{"formula": "slab model of the monoclinic Hf0.5Zr0.5O2 (011) surface (P21/c, free-standing, 3 cation layers)", "case": "Hf and Zr in alternate planes, bare", "xc": "r2SCAN+rVV10", "remark": "not checked against measurements", "interlayer spacing between cation layers 1 and 2 (numbered from the surface with the higher vacuum level) [Å]": 1.438, "interlayer spacing between cation layers 2 and 3 (numbered from the surface with the higher vacuum level) [Å]": 2.034}
{"formula": "a free-standing (001) film of 6 cation layers cut from anatase (I41/amd) TiO2", "case": "2×2 cell, with 1 × (O replaced by 2 Cl) on each face per 57 Å² cell", "xc": "r2SCAN+rVV10", "remark": "not checked against measurements", "cation interlayer distance d_1,2, counted from the surface and averaged over the two sides of the slab [Å]": 2.355, "cation interlayer distance d_2,3, counted from the surface and averaged over the two sides of the slab [Å]": 2.384, "cation interlayer distance d_3,4, counted from the surface and averaged over the two sides of the slab [Å]": 2.382}
{"formula": "a free-standing (010) film of 8 cation layers cut from polar orthorhombic (Pca21) ZrO2", "case": "polar axis c, with 2 H2O taken up on each face per 27 Å² cell", "xc": "r2SCAN+rVV10", "remark": "not checked against measurements", "cation interlayer distance d_1,2, counted from the surface and averaged over the two sides of the slab [Å]": 2.323, "cation interlayer distance d_2,3, counted from the surface and averaged over the two sides of the slab [Å]": 2.706, "cation interlayer distance d_3,4, counted from the surface and averaged over the two sides of the slab [Å]": 2.357, "cation interlayer distance d_4,5, counted from the surface and averaged over the two sides of the slab [Å]": 2.707}
{"formula": "slab model of the tetragonal HfO2 (100) surface (P42/nmc, free-standing, 4 cation layers)", "case": "indexed on a 3.6 × 3.6 × 5.2 Å cell, bare", "xc": "r2SCAN+rVV10", "remark": "not checked against measurements; the film left that phase as it relaxed, and what it became depends on the search", "cation interlayer distance d_1,2, counted from the surface and averaged over the two sides of the slab [Å]": 1.113, "cation interlayer distance d_2,3, counted from the surface and averaged over the two sides of the slab [Å]": 2.599}
{"formula": "free-standing α-Al2O3 in the corundum structure (R-3c, (11-20) slab, thickness = 8 cation layers)", "case": "indexed on a 4.8 × 4.8 × 13.0 Å cell, bare", "xc": "r2SCAN+rVV10", "remark": "not checked against measurements", "cation interlayer distance d_1,2, counted from the surface and averaged over the two sides of the slab [Å]": 2.358, "cation interlayer distance d_2,3, counted from the surface and averaged over the two sides of the slab [Å]": 2.381, "cation interlayer distance d_3,4, counted from the surface and averaged over the two sides of the slab [Å]": 2.374, "cation interlayer distance d_4,5, counted from the surface and averaged over the two sides of the slab [Å]": 2.374}